Na2Li2IrO4(001) (space group C2/m), 12.0 Å film by DFT-HSE06 (remark: doubtful: a missing or small moment may come from starting with too little spin, or none) => largest on-site spin moment 0.000 μB
CaZnSi(11-20) (space group P6_3/mmc), 10.4 Å film by r2SCAN+rVV10 => electron affinity 3.78 eV
NdOBr (space group P4/nmm) by DFT-r2SCAN => largest on-site spin moment 2.890 μB
Mg5Pt6Al(001) (space group Immm), 6.2 Å film by DFT-r2SCAN => workfunction 4.20 eV
MnFeGa12 (space group Amm2), neutral missing Ga atom (next to 2 Fe and 9 Ga), 28-atom cell, from the pure elements by DFT-HSE06 (remark: doubtful: it includes the strain energy of another functional's geometry) => formation energy 0.37 eV
zeta′-Au5Sn, Be dopant on a Sn site, 1 in 4 by DFT-HSE06 (remark: doubtful: it includes the strain energy of another functional's geometry) => substitution energy E_sub 0.64 eV
Ca5Se4Te (space group I4/m) by PBEsol+D3 => orientationally averaged effective hole mass (harmonic average) 0.371 m0
WMo2Se6 (space group Cm) by r2SCAN+D3(BJ) (remark: doubtful) => me* 0.60 m0
V3Mo2Pd(110) (space group P4/mmm), 8.7 Å film by DFT-r2SCAN => avg. NN distance rNN 2.508 angstrom, vertical distance between the film's topmost and bottommost nuclei 6.406 angstrom, shortest nearest-neighbor distance 2.460 angstrom
LaHfNbN3(100) (space group P2_1/m), 5.6 Å film by DFT-HSE06 (remark: doubtful: it includes the strain energy of another functional's geometry) => surface energy γ 1.95 J/m²
BaSnBi2, (001) thin film, about 9 Å thick (on the ordered crystal's own axes), with Sb for the outermost Bi by rMS-RPBEl => D(E) averaged from about 0.2 eV below to about 0.2 eV above EF 0.621 states/eV per atom
HBiSe2O6, neutral O vacancy (site 4 of 6) in a sheet, 30-atom cell, from the pure elements by DFT-PBEsol => formation energy 2.42 eV
Ba4SbS2(110) (space group Cmcm), 8.9 Å film by DFT-PBEsol => electron affinity 1.74 eV
Pb2Sn2S3Se (space group P4mm), neutral Se-on-S antisite (site 1 of 3), 32-atom cell, from the pure elements by DFT-r2SCAN => formation energy -0.04 eV
Fe3Pt4Ni5 (space group P-4m2), neutral Pt vacancy (next to 4 Fe and 8 Ni), 48-atom cell, from the pure elements by DFT-r2SCAN => formation energy 2.42 eV
Y2NBi, (100) film, about 11 Å thick (on the ordered crystal's own axes) by DFT-r2SCAN (remark: doubtful) => workfunction 3.29 eV